With transition-state theory on HSE06-D3(BJ)//r2SCAN+rVV10, we obtain for the reaction O-H* + HfCl4 → O-HfCl3* + HCl at a full inhibitor layer of trimethoxy(propyl)silane (bound by Si(nPr)(OMe)3 + H* → SiC5H13O2* + CH4O; 2.8 per nm²) on amorphous SiO2 with 4.1 OH/nm² (1.45 nm² supercell, gas pressure 10 Pa) (remark: not checked against measurements; an unconfirmed saddle; one patch of a glass that a learned potential made; the slab has a lower form; with estimated vibrations) a Arrhenius activation energy of the reaction from the adsorbed state (250 °C) of 1.07 eV, a log10 of the rate constant of the reaction from the adsorbed state in s⁻¹ (250 °C) of 2.8, a log10 of the reverse rate constant in s⁻¹ (250 °C) of 10.0 and a log10 of the reaction probability per collision (250 °C) of -7.2. Calculations on the reaction Mo(CO)6 → Mo(CO)5* + CO at a full inhibitor layer of iodoethane (bound by EtI + H* → C2H5* + HI; 4.5 per nm²), less one molecule per cell, on amorphous Al2O3 with 7.2 OH/nm² (1.11 nm² supercell, gas pressure 10 Pa) with transition-state theory on HSE06-D3(BJ)//r2SCAN+rVV10 (remark: not checked against measurements; an unconfirmed saddle; one patch of a glass that a learned potential made; the slab has a lower form; with estimated vibrations) yield a Arrhenius activation energy of the reaction from the adsorbed state (250 °C) of 1.35 eV, a log10 of the rate constant of the reaction from the adsorbed state in s⁻¹ (250 °C) of -0.9, a log10 of the reverse rate constant in s⁻¹ (250 °C) of 10.0 and a log10 of the reaction probability per collision (250 °C) of -12.5. Calculations on the reaction Ru(EtCp)2 → C14H17Ru* + H* (by C-H scission; Ru(EtCp)2 = bis(ethylcyclopentadienyl)ruthenium) at a full inhibitor layer of benzaldehyde (bound by benzaldehyde → C7H5O* + ½ H2; 2.5 per nm²) on pristine Ru(0001) (1.57 nm² supercell, gas pressure 10 Pa) with transition-state theory on r2SCAN+rVV10 (remark: not checked against measurements; the inhibitors move aside, over an unknown barrier; with estimated vibrations) yield a Arrhenius activation energy of the reaction from the adsorbed state (250 °C) of 1.86 eV, a log10 of the prefactor of the reaction from the adsorbed state in s⁻¹ (250 °C) of 12.8, a log10 of the rate constant of the reaction from the adsorbed state in s⁻¹ (250 °C) of -5.0, a log10 of the reverse rate constant in s⁻¹ (250 °C) of 10.9 and a log10 of the reaction probability per collision (250 °C) of -14.5. Calculations on the reaction Ru(tmm)(CO)3 → C7H5O3Ru* + H* (by C-H scission; Ru(tmm)(CO)3 = tricarbonyl(trimethylenemethane)ruthenium) at a full inhibitor layer of (dimethylamino)trimethylsilane (bound by SiMe3(NMe2) → SiC5H14N* + ½ H2; 2.0 per nm²) on pristine W(110) (1.48 nm² supercell, gas pressure 10 Pa) with transition-state theory on r2SCAN+rVV10 (remark: not checked against measurements; with estimated vibrations) yield a Arrhenius activation energy of the reaction from the adsorbed state (250 °C) of 0.55 eV, a log10 of the prefactor of the reaction from the adsorbed state in s⁻¹ (250 °C) of 10.3, a log10 of the rate constant of the reaction from the adsorbed state in s⁻¹ (250 °C) of 5.1, a log10 of the reverse rate constant in s⁻¹ (250 °C) of 5.4 and a log10 of the reaction probability per collision (250 °C) of -9.8. With transition-state theory on HSE06-D3(BJ)//r2SCAN+rVV10, we obtain for the reaction N-H* + Hf(NEtMe)4 → N-Hf(NEtMe)3* + HNEtMe (Hf(NEtMe)4 = tetrakis(ethylmethylamido)hafnium) at a full inhibitor layer of butanal (bound by butanal → C4H8O*; 0.9 per nm²) on amorphous Si3N4 with 4.3 NH2 and 4.3 NH per nm² (1.16 nm² cell, gas at 10 Pa) (remark: not checked against measurements; crowded by its periodic images; its edge-sharing tetrahedra may be unusually reactive; one patch of a glass that a learned potential made; the slab has a lower form; with estimated vibrations) a Arrhenius activation energy of the reaction from the adsorbed state (250 °C) of 0.55 eV and a log10 of the rate constant of the reaction from the adsorbed state in s⁻¹ (250 °C) of 5.8. Calculations on the reaction O-H* + SiMe2(NMe2)2 → O-SiMe2(NMe2)* + HNMe2 (SiMe2(NMe2)2 = bis(dimethylamino)dimethylsilane) on amorphous HfO2 with 6.7 OH/nm² (1.19 nm² supercell, gas pressure 10 Pa) with transition-state theory on rev-vdW-DF2//r2SCAN+rVV10 (remark: this method missed its lab check on sticking probabilities; one patch of a glass that a learned potential made) yield a Arrhenius activation energy of the reaction from the adsorbed state (250 °C) of 0.53 eV, a log10 of the rate constant of the reaction from the adsorbed state in s⁻¹ (250 °C) of 5.8, a log10 of the reverse rate constant in s⁻¹ (250 °C) of 2.9 and a log10 of the reaction probability per collision (250 °C) of -6.2.